* ThPtAl (space group P31m), neutral Th vacancy, 54-atom cell: GGA-PBEsol electronic density of states near the Fermi level (within about 0.4 eV) 0.540 states/eV per atom
* InTe (space group Fm-3m), Sb substituting for In, 3.7% Sb: HSE06 (remark: doubtful: the k-mesh, or the interpolation on it, may be too coarse) electronic density of states near the Fermi level (within about 0.4 eV) 0.420 states/eV per atom
* Ag5In3 (space group P3m1), neutral Ag vacancy (site 4 of 5), 32-atom cell: GGA-PBEsol electronic density of states near the Fermi level (within about 0.4 eV) 0.327 states/eV per atom
* Ti2Hf4Si3Ge (space group Cm): rev-vdW-DF2 electronic density of states near the Fermi level (within about 0.4 eV) 0.652 states/eV per atom
* PdTi2ZrO (space group I4/mcm): SCAN+rVV10 electronic density of states near the Fermi level (within about 0.4 eV) 0.756 states/eV per atom
* Al7AgCa2 (space group P4mm), neutral Al-on-Ag antisite defect (Al_{Ag}), 40-atom simulation cell: GGA-PBEsol electronic density of states near the Fermi level (within about 0.4 eV) 0.274 states/eV per atom
* TaWS4 (space group P-6m2), neutral W vacancy, 24-atom cell: LDA electronic density of states near the Fermi level (within about 0.4 eV) 0.639 states/eV per atom
* C11b PdTi2, Cd substituting for Pd (Cd_{Pd}), substituted fraction x = 1/9: HSE06 electronic density of states near the Fermi level (within about 0.4 eV) 0.511 states/eV per atom
* Ga13N2 (space group R-3m): TASK electronic density of states near the Fermi level (within about 0.4 eV) 0.157 states/eV per atom
* V4TaZr (space group F-43m), neutral vanadium monovacancy (v_{V}), 24-atom simulation cell: HSE06 electronic density of states near the Fermi level (within about 0.4 eV) 1.009 states/eV per atom
* ZnRu2La6 (space group C2/m): GGA-PBEsol electronic density of states near the Fermi level (within about 0.4 eV) 0.980 states/eV per atom
* Zn3Co2Sc3 (space group P31m), Al substituting for Zn (Al_{Zn}), substituted fraction x = 1/9: GGA-PBEsol electronic density of states near the Fermi level (within about 0.4 eV) 0.802 states/eV per atom
* In7Pt2Ca (space group I4/mmm): SOGGA electronic density of states near the Fermi level (within about 0.4 eV) 0.366 states/eV per atom
* Hf3Ir2Au3 (space group P-62m), neutral Ir vacancy, 24-atom cell: optB86b-vdW electronic density of states near the Fermi level (within about 0.4 eV) 0.579 states/eV per atom
* NiSb2 (space group Pa-3), neutral Sb vacancy, 24-atom cell: AM05 electronic density of states near the Fermi level (within about 0.4 eV) 0.475 states/eV per atom
* GeSb3 (space group R-3m): LDA (VWN) electronic density of states near the Fermi level (within about 0.4 eV) 0.369 states/eV per atom